Calculated properties

Compound  Symmetry  System  Theory  Remark  Result
CaAuAlSi2  I-4m2  -  MACE-MPA-0 (machine-learned potential)  doubtful: it relaxed to a cell whose proportions differ from the given one's by over 8%  lowest optical phonon at the zone centre (negative if imaginary) 24.54 cm⁻¹
AgAu3P2Sb2Sr4  #44  -  r2SCAN meta-GGA  -  formation energy -0.95 eV/atom
La2MgSr  #225  -  DFT (PBEsol)  -  phonon-limited resistivity at 300 K 119.1 μΩ cm
KLiMg3O4  #8  -  HSE06 hybrid DFT  -  volume 12.3 Å³/atom
Br6Ge2Pb  #12  -  rVV10  -  mean electron effective mass 0.38 m_e
AsCdGeSb  #9  biaxially strained by +2% in the (100) plane  PBE0-1/3  -  energy relative to the unstrained cell 8.486 meV/atom; mean in-plane stress, positive in tension 2.344 GPa
ilmenite-type ZnGeO3  R-3  +3% biaxial strain in the (11-20) plane  PET-OMat-S (machine-learned potential)  -  energy relative to the unstrained cell 7.138 meV/atom; mean in-plane stress, positive in tension 1.947 GPa
Ca2N4SnZr  #10  under an applied pressure of 6 GPa  vdW-DF-cx  -  volume 12.7 Å³/atom
C4Sn3Ti  #156  -  HSE06 hybrid DFT  -  computed smallest direct gap 2.552 eV
PtSiTi  #216  -  MS1  -  formation energy -0.98 eV/atom
H2HfSe  #160  -  DFT (PBEsol)  doubtful  static dielectric constant 37.3
ordered PbGe0.25Sn0.75  #38  -  DFT-LDA  -  density of states within about 0.2 eV of the Fermi level 0.126 states/eV per atom
AgKO4Zn3  #8  -  r2SCAN meta-GGA  without LO-TO splitting  highest zone-center phonon frequency 603 cm-1
KO2Sc  #129  -  LAK  -  formation energy -3.00 eV/atom
ScPt2In  I-4m2  -  r2SCAN meta-GGA  -  density of states within about 0.2 eV of the Fermi level 0.321 states/eV per atom; mean Fermi velocity 6.721 10⁵ m/s; Drude plasma energy (mean over directions) 4.816 eV; Drude plasma energy (in the basal plane) 5.252 eV; Drude plasma energy (along c) 3.800 eV; resistivity times mean free path, ρλ (mean over directions) 15.44 10⁻¹⁶ Ω m²
HfMgN2  #166  uniaxial strain ∥ [0001]: -1%  r2SCAN meta-GGA  -  volume 11.0 Å³/atom